Simulation summary

r2SCAN on r2SCAN+rVV10 geometries gives a surface Ru atom (bonded to 9 Ru, and to C and Ga of the adsorbate; 0.1 Å above the adsorbate-free surface's top heavy atom; one of 3 alike) beside intact adsorbed GaMe3 on clean (0001) surface of ruthenium (areal coverage of 0.99 per square nanometer) (remark: at best metastable, as a reacted form is lower) a Ru Bader charge (ground state) of -0.01 e and a final-state partial charge on Ru from Bader analysis, including the charge of the core hole of -0.27 e.